First-principles data

r²SCAN predicts that Rb2Mg(H2P2O7)2·2H2O (P-1) has a distance between the nearest hydrogen and oxygen atoms of 0.98 Å, a distance between the nearest phosphorus and oxygen atoms of 1.50 Å, a distance between the nearest magnesium and oxygen atoms of 2.04 Å and a distance between the nearest rubidium and oxygen atoms of 2.90 Å. r2SCAN+U gives spinel dicobalt silicate a distance between the nearest silicon and oxygen atoms of 1.66 Å and a distance between the nearest cobalt and oxygen atoms of 2.10 Å. r²SCAN gives Zr4GaC3 (P63/mmc) a distance between the nearest zirconium and carbon atoms of 2.26 Å and a distance between the nearest zirconium and gallium atoms of 2.97 Å. r²SCAN predicts that thallous arsenate (P63) has a distance between the nearest arsenic and oxygen atoms of 1.69 Å and a distance between the nearest thallium and oxygen atoms of 2.52 Å. r²SCAN predicts that La2Hf2O5S2 (I4/mmm) has a distance between the nearest hafnium and oxygen atoms of 1.93 Å, a distance between the nearest lanthanum and oxygen atoms of 2.60 Å and a distance between the nearest lanthanum and sulfur atoms of 2.96 Å. r²SCAN gives Li4(BH4)(NH2)3 (I213) a distance between the nearest nitrogen and hydrogen atoms of 1.02 Å, a distance between the nearest boron and hydrogen atoms of 1.22 Å, a distance between the nearest lithium and hydrogen atoms of 2.00 Å and a distance between the nearest lithium and nitrogen atoms of 2.05 Å. r²SCAN gives Na2O2 (P-62m) a nearest-neighbour O–O distance of 1.52 Å and a distance between the nearest sodium and oxygen atoms of 2.29 Å. r2SCAN+U gives AgCo(SO4)2 (C2/m) a distance between the nearest sulfur and oxygen atoms of 1.45 Å, a distance between the nearest cobalt and oxygen atoms of 2.04 Å and a distance between the nearest silver and oxygen atoms of 2.12 Å. r²SCAN predicts that CaCd2As2 (P-3m1) has a distance between the nearest cadmium and arsenic atoms of 2.71 Å and a distance between the nearest calcium and arsenic atoms of 3.07 Å. r2SCAN+rVV10 gives KSmS2 (R-3m) a distance between the nearest samarium and sulfur atoms of 2.82 Å and a distance between the nearest potassium and sulfur atoms of 3.18 Å. r2SCAN+U gives SrMgNiF6 (P-31c) a distance between the nearest magnesium and fluorine atoms of 1.98 Å, a distance between the nearest nickel and fluorine atoms of 2.01 Å and a distance between the nearest strontium and fluorine atoms of 2.44 Å. r2SCAN+U predicts that Na3CoO3 (P-1) has a distance between the nearest cobalt and oxygen atoms of 1.80 Å and a distance between the nearest sodium and oxygen atoms of 2.24 Å. r²SCAN gives NaPt3O4 (Pm-3n) a distance between the nearest platinum and oxygen atoms of 2.02 Å and a distance between the nearest sodium and oxygen atoms of 2.47 Å. r²SCAN gives BaZn2V2O8 (P-3) a distance between the nearest vanadium and oxygen atoms of 1.66 Å, a distance between the nearest zinc and oxygen atoms of 1.89 Å and a distance between the nearest barium and oxygen atoms of 2.73 Å. r²SCAN gives NaCl-type lithium bromide a distance between the nearest lithium and bromine atoms of 2.74 Å. r2SCAN+U gives BiWO4 (Cmcm) a distance between the nearest tungsten and oxygen atoms of 1.89 Å and a distance between the nearest bismuth and oxygen atoms of 2.25 Å. r²SCAN gives trisodium hexachlororhodate (P-31c) a distance between the nearest rhodium and chlorine atoms of 2.36 Å and a distance between the nearest sodium and chlorine atoms of 2.75 Å. r²SCAN gives cubic Cu3B7O13Cl a distance between the nearest boron and oxygen atoms of 1.42 Å, a distance between the nearest copper and oxygen atoms of 1.99 Å and a distance between the nearest copper and chlorine atoms of 2.98 Å. r2SCAN+rVV10 gives Tl2CeSb2S6 (C2/m) a distance between the nearest antimony and sulfur atoms of 2.72 Å, a distance between the nearest cerium and sulfur atoms of 2.73 Å and a distance between the nearest thallium and sulfur atoms of 3.17 Å. r²SCAN predicts that SrPdIrO6 (P-31c) has a distance between the nearest iridium and oxygen atoms of 1.93 Å, a distance between the nearest palladium and oxygen atoms of 1.99 Å and a distance between the nearest strontium and oxygen atoms of 2.51 Å. r2SCAN+U gives serrabrancaite (MnPO4·H2O) a distance between the nearest hydrogen and oxygen atoms of 0.99 Å, a distance between the nearest phosphorus and oxygen atoms of 1.53 Å and a distance between the nearest manganese and oxygen atoms of 1.90 Å. r2SCAN+rVV10 predicts that BiTe2 (C2/m) has a nearest-neighbour Te–Te distance of 2.76 Å and a distance between the nearest bismuth and tellurium atoms of 2.92 Å. r²SCAN gives Ca2Cu3O5 (Immm) a distance between the nearest copper and oxygen atoms of 1.91 Å and a distance between the nearest calcium and oxygen atoms of 2.48 Å. r²SCAN predicts that Zr2CoP (P21/m) has a distance between the nearest cobalt and phosphorus atoms of 2.32 Å and a distance between the nearest zirconium and cobalt atoms of 2.65 Å. r²SCAN predicts that fcc niobium dihydride has a distance between the nearest niobium and hydrogen atoms of 1.97 Å. r²SCAN predicts that Mg2ZnP2 (P3m1) has a distance between the nearest zinc and phosphorus atoms of 2.44 Å and a distance between the nearest magnesium and phosphorus atoms of 2.48 Å. r2SCAN+U predicts that Mg2V3O8 (P63mc) has a distance between the nearest vanadium and oxygen atoms of 1.88 Å and a distance between the nearest magnesium and oxygen atoms of 1.94 Å. r²SCAN predicts that Ti2Bi (I4/mmm) has a nearest-neighbour Ti–Ti distance of 2.82 Å and a distance between the nearest titanium and bismuth atoms of 2.99 Å. r²SCAN predicts that yttrium oxide fluoride (Fddd) has a distance between the nearest yttrium and fluorine atoms of 2.23 Å and a distance between the nearest yttrium and oxygen atoms of 2.26 Å. r²SCAN gives NaCdVO4 (Cmcm) a distance between the nearest vanadium and oxygen atoms of 1.68 Å, a distance between the nearest cadmium and oxygen atoms of 2.25 Å and a distance between the nearest sodium and oxygen atoms of 2.26 Å. r2SCAN+U predicts that Sr2MnWO6 (P21/c) has a distance between the nearest tungsten and oxygen atoms of 1.92 Å, a distance between the nearest manganese and oxygen atoms of 2.16 Å and a distance between the nearest strontium and oxygen atoms of 2.52 Å. r²SCAN gives lanthanum nickel borocarbide (I4/mmm) a distance between the nearest boron and carbon atoms of 1.49 Å, a distance between the nearest nickel and boron atoms of 2.12 Å and a distance between the nearest lanthanum and carbon atoms of 2.67 Å.